{"formula": "rubidium yttrium thorium telluride (Rb₃YTh₂Te₆)", "sg": "No. 12", "xc": "r²SCAN+rVV10", "worst-axis ρ_0λ [×10⁻¹⁶ Ω m²]": 118}
{"formula": "BaIn6Bi4", "sg": "P-6m2", "xc": "r²SCAN+rVV10", "worst-axis ρ_0λ [×10⁻¹⁶ Ω m²]": 46.3}